{"formula": "CaCu2Zn9", "sg": "P6/mmm, #191", "case": "neutral copper interstitial (Cu(i)), 36-atom cell, from the pure elements", "xc": "PBEsol", "E_form [eV]": 0.59}